First-principles data

DFT-r2SCAN gives the (110) Mo3Mn3C surface (Fd-3m) a surface energy γ of 2.60 J m⁻².
r2SCAN+rVV10 gives the (310) surface of Sr12Al14O33 (I-4) (remark: perhaps lowered by a distortion) a surface energy γ of 1.22 J m⁻².
DFT-r2SCAN predicts that the (001) Zr2GeAs3 surface (P-4m2) has a surface energy γ of 0.82 J m⁻².
DFT-r2SCAN gives the (100) ZrTi3N4 surface (Pm-3m) a surface energy γ of 1.45 J m⁻².
DFT-r2SCAN gives the (110) Sc4Ni4Ge7 surface (I4/mmm) (no spin) a surface energy γ of 1.47 J m⁻².
DFT-r2SCAN gives the (100) C15 ScFe2 surface a surface energy γ of 2.01 J m⁻².
DFT-r2SCAN predicts that the (31-3) GaAl3N4 surface (Cm) has a surface energy γ of 2.37 J m⁻².
DFT-r2SCAN gives the (012) triclinic BiNbO4 surface a surface energy γ of 0.65 J m⁻².
DFT-PBEsol predicts that the (100) surface of Zr4Pd2O (Fd-3m) has a surface energy γ of 1.96 J m⁻².
DFT-r2SCAN gives the (10-12) hexagonal ZrP surface (P6_3/mmc) a surface energy γ of 1.69 J m⁻².
DFT (LDA) gives the (111) Mo5Cr11 surface (Pm) (no spin) a surface energy γ of 3.53 J m⁻².
DFT-r2SCAN gives the (1-10) surface of PbBiVO5 (P-1) a surface energy γ of 0.28 J m⁻².
DFT-r2SCAN predicts that the (100) surface of SrAlTaO5 (C2/c) has a surface energy γ of 1.15 J m⁻².
DFT-r2SCAN gives the (010) double perovskite Sr2ScNbO6 surface (P2_1/c) a surface energy γ of 1.32 J m⁻².
DFT-r2SCAN gives the (100) Cr3IrN surface (Pm-3m) a surface energy γ of 2.02 J m⁻².
DFT-r2SCAN predicts that the (0001) MgZrO3 surface (R-3) has a surface energy γ of 1.06 J m⁻².
DFT-r2SCAN predicts that the (0001) surface of La6UO12 (R-3) has a surface energy γ of 0.69 J m⁻².
DFT-r2SCAN gives the (10-1) Hf3ZrN2 surface (Pm) a surface energy γ of 2.33 J m⁻².
DFT-r2SCAN gives the (01-11) Ni2ZnSi2 surface (P-3m1) (no spin) a surface energy γ of 1.40 J m⁻².
DFT-r2SCAN gives the (0001) YHf3N4 surface (P6_3/mmc) a surface energy γ of 2.15 J m⁻².
r2SCAN+rVV10 gives the (221) surface of Gd3ScO6 (Cmc21) a surface energy γ of 1.33 J m⁻².
DFT-r2SCAN predicts that the (11-20) Bi3ScS6 surface (R-3) has a surface energy γ of 0.28 J m⁻².
DFT-r2SCAN predicts that the (0001) La6IrO12 surface (R-3) has a surface energy γ of 0.72 J m⁻².
DFT-r2SCAN gives the (111) Fe13Pt3 surface (Pm-3m) a surface energy γ of 2.42 J m⁻².